DFT results

* Pb3SeTe2 in No. 164, (10-10)-oriented surface, 3.9 Å thick: MACE-MPA-0 (machine-learned potential) specific surface energy 0.3 J/m^2